Computed values

a-SiO₂ slab with 4.1 surface OH per nm², tetrakis(dimethylamido)hafnium adsorbed on a full inhibitor layer of trimethoxy(propyl)silane (bound by Si(nPr)(OMe)3 + H* → SiC5H13O2* + CH4O; 2.8 per nm²), 1.45 nm² cell | r2SCAN+rVV10 (remark: not checked against measurements; one patch of a glass that a learned potential made; the slab has a lower form) | adsorption energy of the intact molecule, negative when bound -0.68 eV